{"formula": "Ca-Ir-Be compound Ca2IrBe", "sg": "No. 164", "case": "(11-20) facet", "xc": "DFT-r2SCAN", "surface energy per unit area [J/m²]": 0.93}
{"formula": "dysprosium palladium gold silicide DyPdAuSi2", "sg": "No. 119", "case": "(103) facet", "xc": "DFT-r2SCAN", "surface energy per unit area [J/m²]": 1.29}
{"formula": "β-Mo2N(100) slab", "xc": "DFT-r2SCAN", "surface energy per unit area [J/m²]": 2.02}
{"formula": "hexagonal Ta2N(2-1-12) slab", "sg": "No. 162", "xc": "DFT-r2SCAN", "surface energy per unit area [J/m²]": 3.04}
{"formula": "α-MoSi2", "sg": "I4/mmm", "case": "(001) surface", "xc": "DFT-PBE", "surface energy per unit area [J/m²]": 2.31}
{"formula": "Ca-Ir compound Ca2Ir", "sg": "No. 140", "case": "(211) facet", "xc": "DFT-PBE", "surface energy per unit area [J/m²]": 0.71}
{"formula": "ThTc2", "sg": "P63/mmc", "case": "(0001) surface, another cut", "xc": "DFT-PBE", "surface energy per unit area [J/m²]": 1.77}
{"formula": "Sc-Au compound ScAu4", "sg": "No. 87", "case": "(110) facet", "xc": "r2SCAN+rVV10", "surface energy per unit area [J/m²]": 1.64}
{"formula": "rhodium germanide Rh2Ge", "sg": "No. 62", "case": "(001) facet", "xc": "DFT-r2SCAN", "surface energy per unit area [J/m²]": 1.95}
{"formula": "lanthanum aluminum germanide LaAl2Ge2", "sg": "No. 164", "case": "(0001) facet", "xc": "DFT-r2SCAN", "surface energy per unit area [J/m²]": 0.83}
{"formula": "NaCl-type PaAs(100) slab", "xc": "DFT-PBE", "surface energy per unit area [J/m²]": 1.03}
{"formula": "Pa2N2Te", "sg": "P-3m1", "case": "(0001) surface", "xc": "r2SCAN+rVV10", "surface energy per unit area [J/m²]": 1.23}
{"formula": "niobium arsenide NbAs", "sg": "No. 187", "case": "(20-21) facet", "xc": "r2SCAN+rVV10", "surface energy per unit area [J/m²]": 2.29}
{"formula": "NiAs-type ScTe", "sg": "P63/mmc", "case": "(10-10) surface", "xc": "DFT-PBE", "surface energy per unit area [J/m²]": 0.57}
{"formula": "Sc-Zr compound Sc3Zr", "sg": "No. 139", "case": "(100) facet", "xc": "DFT-PBE", "surface energy per unit area [J/m²]": 1.21}
{"formula": "Cs2CuAuS2", "sg": "C2/m", "case": "(110) surface", "xc": "r2SCAN+rVV10", "surface energy per unit area [J/m²]": 0.24}
{"formula": "Mo-Al compound MoAl12", "sg": "No. 204", "case": "(110) facet, a different cut", "xc": "DFT-r2SCAN", "surface energy per unit area [J/m²]": 1.32}
{"formula": "RbSiN2H(010) slab", "sg": "No. 64", "xc": "r2SCAN+rVV10", "surface energy per unit area [J/m²]": 0.28}
{"formula": "Mg-Ga compound Mg2Ga", "sg": "No. 190", "case": "(0001) facet", "xc": "DFT-r2SCAN", "surface energy per unit area [J/m²]": 0.78}
{"formula": "sodium cobalt iridium sulfide Na2CoIrS4", "sg": "No. 166", "case": "(0001) facet, nonmagnetic calculation", "xc": "r2SCAN+rVV10", "surface energy per unit area [J/m²]": 0.83}
{"formula": "platinum silicide Pt5Si", "sg": "No. 140", "case": "(101) facet", "xc": "DFT-r2SCAN", "surface energy per unit area [J/m²]": 1.73}
{"formula": "cesium sodium bismuth chloride Cs2NaBiCl6", "sg": "No. 225", "case": "(100) facet", "xc": "vdW-DF3-opt2", "surface energy per unit area [J/m²]": 0.30}
{"formula": "Y-Mg-In compound YMgIn", "sg": "No. 189", "case": "(11-21) facet", "xc": "DFT-PBE", "surface energy per unit area [J/m²]": 0.99}
{"formula": "Li-Pt compound Li3Pt2", "sg": "No. 166", "case": "(01-12) facet", "xc": "DFT-PBE", "surface energy per unit area [J/m²]": 0.77}
{"formula": "HfPt3", "sg": "P63/mmc", "case": "(0001) surface", "xc": "DFT-r2SCAN", "surface energy per unit area [J/m²]": 1.80}
{"formula": "Ba-Al compound BaAl4", "sg": "No. 139", "case": "(100) facet", "xc": "DFT-r2SCAN", "surface energy per unit area [J/m²]": 0.83}
{"formula": "SrLa2Ir3Sn3", "sg": "Amm2", "case": "(001) surface", "xc": "DFT-PBE", "surface energy per unit area [J/m²]": 0.92}
{"formula": "MgAu4", "sg": "I4/m", "case": "(110) surface", "xc": "DFT-r2SCAN", "surface energy per unit area [J/m²]": 1.11}
{"formula": "thorium bismuth antimonide Th2BiSb3", "sg": "No. 115", "case": "(111) facet", "xc": "r2SCAN+rVV10", "surface energy per unit area [J/m²]": 0.91}
{"formula": "Ca2LaSiN(001) slab", "sg": "No. 123", "xc": "r2SCAN+rVV10", "surface energy per unit area [J/m²]": 1.07}
{"formula": "praseodymium silver germanide PrAg2Ge2", "sg": "No. 139", "case": "(112) facet", "xc": "DFT-r2SCAN", "surface energy per unit area [J/m²]": 1.01}
{"formula": "lutetium hafnium hydride LuHfH4", "sg": "No. 123", "case": "(101) facet", "xc": "r2SCAN+rVV10", "surface energy per unit area [J/m²]": 1.51}